First-principles data

MoFeAl2 intermetallic [P4/mmm, tetragonal] by DFT-r2SCAN → maximum spin moment within an atomic sphere 2.25 Bohr magnetons
Sr6Ag2Au [P21/c] by DFT-r2SCAN → heat of formation -0.31 eV atom⁻¹
HfZr4Zn3 intermetallic [P4/mmm, tetragonal] by DFT-r2SCAN → ε′(633 nm) 2.3, imaginary relative permittivity (2nk) at 633 nm 26
BaMg9Ga2 intermetallic [I41/amd, tetragonal] by DFT-r2SCAN → density of states at the Fermi level 0.40 per eV per atom
HfCuSiP [P4/nmm, tetragonal] by DFT-r2SCAN → reflectance at a wavelength of 450 nm 44 %, reflectance at a wavelength of 550 nm 48 %, reflectance at a wavelength of 633 nm 46 %, reflectance at a wavelength of 650 nm 46 %
YMgAu2 intermetallic [Fm-3m, cubic] by DFT-r2SCAN → unscreened Drude plasma energy 6.67 eV, energy of the lowest-lying plasmon 11.82 eV, localized surface plasmon resonance quality factor −ε_1/ε_2 at 633 nm 1.8, fraction of incident sunlight absorbed by an opaque specimen 26 %, daylight transmission at 10 nm thickness 53 %, average interband ε₂ between 800 and 2500 nm 25
TaNb5Pt2 intermetallic [P-4m2, tetragonal] by DFT-r2SCAN → reflectance at a wavelength of 450 nm 68 %, reflectance at a wavelength of 550 nm 65 %, reflectance at a wavelength of 633 nm 65 %, reflectance at a wavelength of 650 nm 65 %
Sr2Pd3Sb [R-3m] by DFT-r2SCAN → density of states at the Fermi level 0.37 per eV per atom